Formula & Space group & Functional & Result \\
\hline
CuF4Mn & C2/m & r2SCAN+U & calculated E_gap 1.59 eV \\
Cl7FeTa & P4_2/mmc & r2SCAN+rVV10 & max. atomic moment 3.51 μB; saturation magnetization 0.00 T; magnetic energy difference ΔE = E_other − EFM (lowest-energy other order) -66 meV per magnetic atom \\